Computed values

RPBE//rev-vdW-DF2 gives Me-amd* + CH₃CH₂OH* → HMe-amd* + CH₃CH₂O* on the Ru(0001) surface (HMe-amd: N,N'-dimethylacetamidine, Me-amd: N,N'-dimethylacetamidinate) an activation barrier from the separately adsorbed reactants of 0.37 eV.
rev-vdW-DF2 gives the reaction Ir(Me-amd)(CO)2* + O* → Ir(CO)2* + CH3NC(CH3)(O)NCH3* on Ir(111) (Me-amd: N,N'-dimethylacetamidinate) (remark: this method missed its lab check; only an estimate, as no saddle converged; further bonds break past the saddle) an activation barrier from the separately adsorbed reactants of 1.45 eV.
rev-vdW-DF2 predicts that the surface reaction of acac ligands with adsorbed CH₃OH to adsorbed Hacac and CH₃O on Rh(211) (Hacac: acetylacetone (enol), acac: acetylacetonate) (remark: this method missed its lab check) has an activation barrier from the separately adsorbed reactants of 0.34 eV.
RPBE//rev-vdW-DF2 gives the conversion of adsorbed CH₃C(O)CHC(CH₂)O and adsorbed oxygen into adsorbed CH₂C(O)CHC(CH₂)O and adsorbed OH on Mo(111) an activation barrier from the separately adsorbed reactants of 0.65 eV.
rev-vdW-DF2 predicts that the reaction 2 NH2* → NH3* + NH* on N/Ti-terminated TiN(100) (remark: this method missed its lab check; the top lies below the separated reactants or products) has an activation barrier from the separately adsorbed reactants of 0.35 eV.
optB88-vdW//rev-vdW-DF2 predicts that the reaction ZrI2* + H* → ZrI* + HI* on Si-terminated ZrSi2(021) (axes c < a < b) (remark: the same calculation in rev-vdW-DF2 missed its lab check; probably too high; only an estimate, as no saddle converged) has an activation barrier from the separately adsorbed reactants of 2.36 eV.
rev-vdW-DF2 gives the reaction Al(C2H5)* + H* → Al* + C2H6* on Al-terminated γ-TiAl(110) (remark: this method missed its lab check) an activation barrier from the separately adsorbed reactants of 2.12 eV.
r2SCAN+rVV10//rev-vdW-DF2 gives the conversion of adsorbed NH₃ and adsorbed oxygen into adsorbed NH₂ and adsorbed OH on Co(0001) (remark: the same calculation in rev-vdW-DF2 missed its lab check; a lower minimum lies just before the saddle) an activation barrier from the separately adsorbed reactants of 0.70 eV.
rev-vdW-DF2 predicts that the formation of CH₃CH(CH₃)CH₃* and ScI₂* from Sc(CH₃CH(CH₂)CH₃)I2* and H* on the Al/Sc-terminated (111) facet of Al₃Sc (remark: this method missed its lab check; the saddle is only one stage's, and another may be higher; DFT didn't follow the whole path) has an activation barrier from the separately adsorbed reactants of 0.77 eV.
optB88-vdW//rev-vdW-DF2 gives the reaction CH2* + O* → CH* + OH* on Pt(111) (remark: the same calculation in rev-vdW-DF2 missed its lab check) an activation barrier from the separately adsorbed reactants of 1.43 eV.
optB88-vdW//rev-vdW-DF2 gives the reaction between surface-bound NH₂ and one oxygen adatom that leaves NH and OH adsorbed on the Si-terminated (101̄1) face of hexagonal MoSi₂ (remark: the same calculation in rev-vdW-DF2 missed its lab check) an activation barrier from the separately adsorbed reactants of 1.09 eV.
r2SCAN+rVV10//rev-vdW-DF2 predicts that the reaction TaCl5* + Si* → TaCl4* + SiCl* on Si-terminated TaSi2(10-12) (remark: the same calculation in rev-vdW-DF2 missed its lab check; the barrier may be far too high, as the path may not begin at the reactant's lowest pose) has an activation barrier from the separately adsorbed reactants of 1.11 eV.
rev-vdW-DF2 predicts that the bimolecular surface step from Al(N(CH₃)₂)2* + TiCl₄* to Al(N(CH₃)₂)2Cl* + TiCl₃* on Al₃Ti(110) terminated by Al atoms (remark: this method missed its lab check) has an activation barrier from the separately adsorbed reactants of 0.71 eV.
r2SCAN+rVV10//rev-vdW-DF2 predicts that the reaction Co(iPr-amd)* + H* → Co* + HiPr-amd* on Co/Si-terminated CoSi(100) (HiPr-amd: N,N'-diisopropylacetamidine, iPr-amd: N,N'-diisopropylacetamidinate) (remark: the same calculation in rev-vdW-DF2 missed its lab check; the energy of spin polarization is rev-vdW-DF2's; may be too high, as its change with spin is borrowed; only an estimate, as no saddle converged; the slab's lower magnetic state isn't used) has an activation barrier from the separately adsorbed reactants of 2.21 eV.
RPBE//rev-vdW-DF2 predicts that the reaction of adsorbed Ta(CH₃)(NH₂)Cl₂ with adsorbed H to form adsorbed Ta(NH₂)Cl₂ and CH₄ on the N-terminated (101̄1) surface of ε-TaN (remark: a lower path, on which other bonds change too, may exist; a much lower path may exist) has an activation barrier from the separately adsorbed reactants of 1.52 eV.
optB88-vdW//rev-vdW-DF2 predicts that the formation of HCl* and H* from H₂* and Cl* on the Si-terminated IrSi (011) facet in the b < a < c cell setting (remark: the same calculation in rev-vdW-DF2 missed its lab check) has an activation barrier from the separately adsorbed reactants of 1.02 eV.
RPBE//rev-vdW-DF2 predicts that the reaction SiH4* + Cl* → SiH3* + HCl* on Ni/Si-terminated NiSi(010) (axes b < a < c) has an activation barrier from the separately adsorbed reactants of 1.20 eV.
rev-vdW-DF2 predicts that the reaction WOF4* + AlH2* → WOF3* + AlH2F* on W(110) (remark: this method missed its lab check) has an activation barrier from the separately adsorbed reactants of 0.26 eV.
rev-vdW-DF2 predicts that H₂* + F* → HF* + H* on the silicon-terminated (110) surface of Mo₃Si (remark: this method missed its lab check; the top lies below the separated reactants or products) has an activation barrier from the separately adsorbed reactants of 1.18 eV.